{"compound": "RuIr2NiAl4", "space_group": "P4mm", "system": "(110) surface, 10.5 Å film", "method": "BLYP", "electronic DOS in a window of about ±0.2 eV centered on the Fermi energy [states/eV per atom]": 0.400}